{"formula": "oxygen adsorbed on a single atomic layer of nickel on copper (111) subjected to +7.5% strain", "xc": "r2SCAN (VASP, four layers)", "O adsorption energy at 1/4 ML [eV]": -3.09, "upright O vibration at 1/4 ML [cm⁻¹]": 368}